Simulation summary

According to r2SCAN, Hf2Ir5Ge (space group Pbam) has an average Bader volume per Hf atom of 11.0 Å³, an average Bader volume per Ir atom of 17.7 Å³ and an average Bader volume per Ge atom of 12.7 Å³.